Calculated properties

| Crystal | Space group | Case | Functional | Remark | Result |
|---|---|---|---|---|---|
| amorphous GeO2 | - | one H2O molecule, at one cell's lowest site, centred 2.5 Å from the nearest atom of the undisturbed glass, closest contact H to O 2.04 Å, at rest | r²SCAN+rVV10 | a learned potential made the glass | harmonic wavenumber of the guest with the glass held still (highest mode) 3540 cm-1; harmonic wavenumber of the guest with the glass held still (2nd highest mode) 3460 cm-1; harmonic wavenumber of the guest with the glass held still (3rd highest mode) 1590 cm-1; harmonic wavenumber of the guest with the glass held still (4th highest mode) 820 cm-1; harmonic wavenumber of the guest with the glass held still (5th highest mode) 640 cm-1; harmonic wavenumber of the guest with the glass held still (6th highest mode) 440 cm-1 |
| amorphous In-Ga oxide (In:Ga = 3:1) | - | In atom (bonded to 6 O; 3.52 Å from the defect) at interstitial H (charge -1; as H on metal; nearest metals In at 1.8 Å, In at 1.9 Å, In at 3.0 Å, In at 3.1 Å and In at 3.1 Å) | DFT (r2SCAN) | not checked against measurements; a learned potential made the glass; usually not the lowest form at this charge; without the cell's charged background, about 0.2 eV higher per unit of positive charge; with the core hole its sign may differ | initial-state In 1s binding-energy shift (relative to its element's mean in the defect-free film) -0.69 eV; initial-state In 1s binding-energy shift (relative to the same atom without the defect) 0.00 eV |
| the gas-phase oxidative addition Ru(tmm)(CO)2 + Cl2 → Ru(tmm)Cl2(CO)2 | - | tmm: trimethylenemethane | PBE0-D3(BJ)//ωB97X-D3(BJ) | the same calculation in ωB97M-V missed its lab check on transition metals' reaction enthalpies; a species has a lower, rearranged form | reaction enthalpy at 298 K -175.8 kJ/mol |
| hydroxylated monoclinic ZrO2(-111), with 4.5 bridging OH per nm² | - | C atom (in C9H24N3Zr; bonded to 3 H and N; one of 3 alike) of the adsorbed product of the step O-H* + Zr(NEtMe)4 → O-Zr(NEtMe)3* + HNEtMe, coverage 0.75 per nm² | HSE06 ΔSCF on r²SCAN+rVV10 geometries | not checked against measurements; the product may have lower forms | core-level C 1s binding-energy shift (relative to C bonded to 3 H and N in gaseous Zr(NEtMe)4, a mean over 4 such atoms) -0.83 eV |
| wurtzite ZnO with La on 4.17% of the cation sites and compensating vacancies on 2.08% of the cation sites | - | stress-free, one quasi-random Zn45La2O48 cell, lowest unconstrained path found for polarization reversal in 48 formula units | HSE06 on r²SCAN+rVV10 geometries | not checked against measurements | switching barrier 42.8 meV per formula unit |
| palladium monosilicide | Pnma, no. 62 | MnP-type, b < a < c, uniaxial tension along [100], all other stress components relaxed | DFT (r2SCAN) | - | strain energy (at 1% tensile strain) 0.8 meV/atom; strain energy (at 2.5% tensile strain) 4.6 meV/atom; strain energy (at 5% tensile strain) 15.1 meV/atom; strain energy (at 7.5% tensile strain) 31.8 meV/atom; strain energy (at 10% tensile strain) 52.2 meV/atom; strain energy (at 12.5% tensile strain) 75.8 meV/atom |
| molybdenum disilicide | I4/mmm, no. 139 | point defect Fᵢ, at 1 bar F₂, assuming no compound formation | DFT (r2SCAN) | not checked against measurements | log10 of the solubility in F atoms per host atom (100 °C) -36.4; log10 of the solubility in F atoms per host atom (400 °C) -22.0; log10 of the solubility in F atoms per host atom (800 °C) -15.3 |
| amorphous oxide with a metal composition of In:Ga:Zn = 2:3:1 | - | O vacancy holding one H (charge 0; as H on metal; the missing O was bonded to 1 In and 2 Ga; nearest metals Ga at 1.7 Å, In at 2.2 Å, Ga at 2.4 Å, Ga at 3.4 Å and Ga at 3.8 Å) | HSE06 on r²SCAN geometries | not checked against measurements; a learned potential made the glass; this form is never the stable one in HSE06 | standard deviation of the whole ESR pattern from In, Ga and H hyperfine splittings 112.3 mT; standard deviation of the whole ESR pattern from In, Ga and H hyperfine splittings (without the nucleus that adds most) 68.9 mT; participation ratio of the spin (as a share of a cell of about 170 atoms) 0.040 |
| reaction CH3* → CH2* + H* on Ru/Si-terminated CsCl-type RuSi(110) precovered with 8.2 CH3 per nm² | - | surface cell area 0.97 nm² | harmonic transition-state theory on optB88-vdW//rev-vdW-DF2 | the same calculation in rev-vdW-DF2 missed its lab check on clean surfaces' barriers; the surface itself rearranges; the layer rearranges into a higher form than its reference, and a lower one may exist | log10 of the forward rate constant in s⁻¹ (200 °C) 9.7; log10 of the forward rate constant in s⁻¹ (300 °C) 10.3; log10 of the forward rate constant in s⁻¹ (400 °C) 10.6; log10 of the backward rate constant in s⁻¹ (300 °C, per site at unit coverages) 9.0 |
| amorphous In-Ga oxide (In:Ga = 1:1) | - | Ga atom (bonded to 4 O; 3.04 Å from the defect) at an O vacancy (charge 0; the missing O was bonded to 3 In and 1 Ga; nearest metals In at 1.7 Å, Ga at 1.8 Å, In at 2.2 Å, In at 2.6 Å and Ga at 3.0 Å) | LAK on r²SCAN geometries | such values missed their lab check; a learned potential made the glass; the sign means little, as η is near 1 | quadrupole coupling C_Q of ⁷¹Ga -25.2 MHz |
| amorphous-phase GeSe | - | one H2 molecule, at the limiting aperture of a single model cell, centered 2.11 Å from the closest atom of the undeformed glass, with a nearest contact of 2.54 Å from diffusant H to network Se | PBE0-D3(BJ) on r²SCAN+rVV10 geometries | not checked against measurements; a learned potential made the glass | barrier to permeation (highest point of the easiest path through the glass, relative to the free gas) 0.55 eV; barrier to diffusion (highest point of the easiest path through the glass, relative to the lowest site) 0.69 eV |
| MgO | Fm-3m | vanadium (V, which isn't a vacancy) on Mg's site, charge +3, atom: Mg with 6 O at 2.04 to 2.16 Å, 3.0 Å from the defect | r²SCAN ΔSCF | such values missed their lab check, which had only other elements; the frozen core may make Mg's shifts 10 to 20% too large | core-level Mg 2p binding-energy shift (relative to the perfect crystal) 1.21 eV; initial-state part of the Mg 2p shift (relative to the perfect crystal) 1.26 eV; final-state (screening) part of the Mg 2p shift (relative to the perfect crystal) -0.05 eV |
| amorphous GaZnO_x (Ga/Zn = 1/2) | - | Zn atom (bonded to 4 O; 3.53 Å from the defect) at an O vacancy (charge +2; the missing O was bonded to 1 Ga and 2 Zn; nearest metals Zn at 1.7 Å, Ga at 2.6 Å, Zn at 3.1 Å, Zn at 3.2 Å and Ga at 3.3 Å) | DFT (r2SCAN) | not checked against measurements; a learned potential made the glass; without the cell's charged background, about 0.2 eV higher per unit of positive charge; with the core hole its sign may differ | initial-state Zn 1s binding-energy shift (relative to its element's mean in the defect-free film) -0.48 eV; initial-state Zn 1s binding-energy shift (relative to the same atom without the defect) -0.33 eV |
| single Rh_Si defect in the first atomic layer of Ni/Si-terminated NiSi(111) | - | c > a > b cell setting, Rh does not stay on the site when relaxed | BEEF-vdW on rescaled rev-vdW-DF2 geometries | the same calculation in rev-vdW-DF2 missed its lab check on pure metals; a host atom moved far off its site | substitution energy (Rh taken from solid Rh, Si returned to solid Si) 0.39 eV; segregation energy (from the like site 4.9 Å deep, negative if this site is favored) -1.04 eV |
| SiH₄* → SiH₃* + H* on Ru(0001) precovered with 11.8 F/nm² | - | surface cell area 1.02 nm² | harmonic transition-state theory on RPBE//rev-vdW-DF2 | an adsorbed state may be short-lived; the barrier may be too high, as the path starts above the reactants' lowest state; the layer rearranges into a higher form than its reference, and a lower one may exist; a lower path, on which other bonds change too, may exist; the barrier may be too low, as DFT didn't follow the whole path | log10 of the backward rate constant in s⁻¹ (300 °C, per site at unit coverages) 1.5 |
| amorphous TiO2 | - | reaction Ti-O + H2S → Ti-SH + H-O of one molecule with one Ti-O bond, mean over 2 typical bonds | r²SCAN+rVV10 | barely checked against measurements; a learned potential made the glass; probably about 0.2 eV too low, to judge by coupled cluster on molecules; the search is unsure in glasses with a metal; many such bonds gave no path; the molecule may have easier ways to react; at some sites the attacked bond doesn't fully break; at some sites it includes a lasting rearrangement of the glass | transition-state energy (relative to the free gas and the empty glass) 3.49 eV |